r²SCAN ΔSCF predicts that a Zn atom (neighbours O at 1.96, 1.97, 1.97 and 2.38 Å; nearest metal In at 3.04 Å; 2.77 Å from the defect) at an O vacancy (charge +2; the missing O was bonded to 1 Ga and 2 Zn; nearest metals Zn at 2.2 Å, Ga at 2.5 Å, Zn at 2.8 Å, Ga at 3.1 Å and Ga at 3.5 Å) in a-InGaZnO4 (remark: not checked against measurements; a learned potential made the glass; without the cell's charged background, about 0.2 eV higher per unit of positive charge) has a ΔEB(Zn 2p) with respect to the pristine-film Zn average of 0.56 eV.